When Sc$_{2}$AlGa$_{3}$N$_{6}$ (space group No. 6) is calculated with MACE-MPA-0 (machine-learned potential), the formation energy from the elements is -0.82 eV/atom.